Computed values

With DFT (PBE), we obtain for GaIn3P2As2 (space group No. 8) a calculated smallest direct gap of 0.204 eV.